First-principles data

Task: estimate the LAK result for Cd4HgS5(100) in I-4m2 (d_slab = 8.4 Å).
Answer: ionization potential (IP) 6.24 eV